Calculated properties

| Compound | Case | Theory | Remark | Result |
|---|---|---|---|---|
| amorphous-phase Ga2O3 | O atom (bonded to 3 Ga; 3.04 Å from the defect) at an O vacancy holding one H (charge -1; as H on metal; the missing O was bonded to 3 Ga; nearest metals Ga at 1.6 Å, Ga at 1.9 Å, Ga at 2.4 Å, Ga at 3.2 Å and Ga at 3.5 Å) | HSE06 on r2SCAN geometries | such values missed their lab check; a learned potential made the glass; metals trap two of the electrons, and in HSE06 such forms are almost never as stable as charge +1 | electric quadrupole coupling constant C_Q of the O-17 nucleus 5.56 MHz |
| amorphous 5:1:6 indium-gallium-zinc oxide | O atom (bonded to 1 In and 3 Zn; 3.23 Å from the defect) at an O vacancy holding two H (charge 0; as two H on metals; the missing O was bonded to 2 In and 1 Ga; nearest metals Ga at 1.8 Å, In at 2.1 Å, Zn at 3.0 Å, In at 3.2 Å and Zn at 3.4 Å) | HSE06 on r2SCAN geometries | such values missed their lab check; a learned potential made the glass; includes a lasting rearrangement of the glass | electric quadrupole coupling constant C_Q of the O-17 nucleus -1.94 MHz |
| amorphous 2:3:1 indium-gallium-zinc oxide | O atom (bonded to 1 In and 2 Ga at 1.85 to 2.09 Å), defect-free, melt-quenched sample 2 | r2SCAN with semicore states | such values missed their lab check; a learned potential made the glass | electric quadrupole coupling constant C_Q of the O-17 nucleus 5.04 MHz |
| amorphous 1:3:2 indium-gallium-zinc oxide | O atom (bonded to 1 In and 2 Zn; 3.97 Å from the defect) at interstitial H (charge +1; as a hydroxyl; nearest metals Zn at 2.4 Å, Zn at 2.5 Å, In at 2.6 Å, Ga at 2.6 Å and In at 2.7 Å) | HSE06 on r2SCAN geometries | such values missed their lab check; a learned potential made the glass | electric quadrupole coupling constant C_Q of the O-17 nucleus 4.90 MHz |
| amorphous 1:2:1 indium-gallium-zinc oxide | O atom (bonded to 3 Ga; 3.38 Å from the defect) at interstitial H (charge +1; as a hydroxyl; nearest metals In at 2.5 Å, Ga at 2.5 Å, In at 2.6 Å, Ga at 3.0 Å and Ga at 3.0 Å) | HSE06 on r2SCAN geometries | such values missed their lab check; a learned potential made the glass; includes a lasting rearrangement of the glass | electric quadrupole coupling constant C_Q of the O-17 nucleus 5.41 MHz |
| amorphous In-Zn oxide (In:Zn = 1:3) | O atom (bonded to 2 In and 2 Zn; 2.80 Å from the defect) at interstitial H (charge -1; as H on metal; nearest metals Zn at 1.7 Å, Zn at 1.7 Å, In at 2.6 Å, Zn at 2.8 Å and Zn at 3.0 Å) | HSE06 on r2SCAN geometries | such values missed their lab check; a learned potential made the glass; usually not the lowest form at this charge; includes a lasting rearrangement of the glass; the sign means little, as η is near 1 | electric quadrupole coupling constant C_Q of the O-17 nucleus 1.77 MHz |
| amorphous-phase InGaZnO4 | O atom (bonded to 1 In, 1 Ga and 1 Zn; 2.80 Å from the defect) at an O vacancy holding one H (charge -1; as H on metal; the missing O was bonded to 1 In, 1 Ga and 1 Zn; nearest metals In at 1.5 Å, Ga at 1.6 Å, Ga at 2.6 Å, Ga at 3.5 Å and Ga at 3.6 Å) | HSE06 on r2SCAN geometries | such values missed their lab check; a learned potential made the glass; the structure isn't a minimum in HSE06; metals trap two of the electrons, and in HSE06 such forms are almost never as stable as charge +1; the sign means little, as η is near 1 | electric quadrupole coupling constant C_Q of the O-17 nucleus -4.24 MHz |
| amorphous In-Ga-Zn oxide (In:Ga:Zn = 3:1:2) | O atom (bonded to 2 In, 1 Ga and 1 Zn; 3.76 Å from the defect) at interstitial H (charge +1; as a hydroxyl; nearest metals In at 2.4 Å, In at 2.6 Å, In at 2.8 Å, In at 2.9 Å and In at 3.4 Å) | HSE06 on r2SCAN geometries | such values missed their lab check; a learned potential made the glass; the sign means little, as η is near 1 | electric quadrupole coupling constant C_Q of the O-17 nucleus 1.27 MHz |
| amorphous 2:1:1 indium-gallium-zinc oxide | O atom (bonded to 2 In and 1 Zn at 1.93 to 2.21 Å), defect-free, melt-quenched sample 3 | LAK on r2SCAN geometries | such values missed their lab check; a learned potential made the glass | electric quadrupole coupling constant C_Q of the O-17 nucleus 1.67 MHz |
| amorphous In-Zn oxide (In:Zn = 1:2) | O atom (bonded to 1 In and 3 Zn at 1.99 to 2.20 Å) (the higher in coupling of 2 such), defect-free, quenched sample 1 | r2SCAN with semicore states | such values missed their lab check; a learned potential made the glass; the sign means little, as η is near 1 | electric quadrupole coupling constant C_Q of the O-17 nucleus 2.53 MHz |
| amorphous ternary oxide containing indium and zinc in a mole ratio of 2 to 1 | O atom (bonded to 2 In and 1 Zn; to 3 In and 1 Zn without the defect; 3.00 Å from the defect) at an O vacancy holding one H (charge +1; as H on metal; the missing O was bonded to 3 In and 1 Zn; nearest metals Zn at 1.8 Å, In at 2.1 Å, In at 2.3 Å, In at 2.6 Å and In at 3.4 Å) | LAK on r2SCAN geometries | such values missed their lab check; a learned potential made the glass; the sign means little, as η is near 1 | electric quadrupole coupling constant C_Q of the O-17 nucleus 1.12 MHz |
| amorphous 3:1:1 indium-gallium-zinc oxide | O atom (bonded to 4 In; 2.89 Å from the defect) at an O vacancy holding two H (charge +2; as one H on metal and a hydroxyl; the missing O was bonded to 3 In and 1 Ga; nearest metals Ga at 1.7 Å, In at 2.3 Å, In at 2.6 Å, In at 2.9 Å and In at 3.3 Å) | LAK on r2SCAN geometries | such values missed their lab check; a learned potential made the glass | electric quadrupole coupling constant C_Q of the O-17 nucleus 1.83 MHz |
| amorphous 10:1:1 indium-gallium-zinc oxide | O atom (bonded to 2 In and 1 Zn; to 3 In and 1 Zn without the defect; 1.49 Å from the defect) at an O vacancy holding two H (charge +2; as one H on metal and a hydroxyl; the missing O was bonded to 3 In and 1 Zn; nearest metals In at 1.9 Å, In at 2.3 Å, Zn at 2.6 Å, In at 2.8 Å and In at 3.4 Å) | r²SCAN | such values missed their lab check; a learned potential made the glass | electric quadrupole coupling constant C_Q of the O-17 nucleus 2.68 MHz; electric-field-gradient (EFG) asymmetry η 0.24 |
| amorphous In-Ga oxide (In:Ga = 2:1) | O atom (bonded to 2 In and 1 Ga at 1.81 to 2.20 Å), defect-free, quenched sample 2 | r²SCAN | such values missed their lab check; a learned potential made the glass | electric quadrupole coupling constant C_Q of the O-17 nucleus -3.86 MHz; electric-field-gradient (EFG) asymmetry η 0.82 |
| amorphous Ga-Zn oxide (Ga:Zn = 1:1) | O atom (of a hydroxyl; neighbours Ga at 1.90 Å (which has 3 O), Zn at 1.96 Å (4 O); H at 1.008 Å; 1.01 Å from the defect) at interstitial H (charge -1; as a hydroxyl; nearest metals Ga at 2.2 Å, Ga at 2.4 Å, Zn at 2.4 Å, Zn at 2.6 Å and Zn at 2.7 Å) | HSE06 on r2SCAN geometries | such values missed their lab check; a learned potential made the glass; metals trap two of the electrons, and in HSE06 such forms are almost never as stable as charge +1; includes a lasting rearrangement of the glass | electric quadrupole coupling constant C_Q of the O-17 nucleus 4.61 MHz; electric-field-gradient (EFG) asymmetry η 0.37 |
| amorphous 2:1:2 indium-gallium-zinc oxide | O atom (bonded to 2 In and 2 Ga; 2.72 Å from the defect) at an O vacancy holding one H (charge -1; as H on metal; the missing O was bonded to 1 In, 1 Ga and 2 Zn; nearest metals Ga at 1.5 Å, In at 1.9 Å, Zn at 2.2 Å, In at 3.0 Å and In at 3.6 Å) | LAK on r2SCAN geometries | such values missed their lab check; a learned potential made the glass; metals trap two of the electrons, and in HSE06 such forms are almost never as stable as charge +1 | electric quadrupole coupling constant C_Q of the O-17 nucleus -2.66 MHz |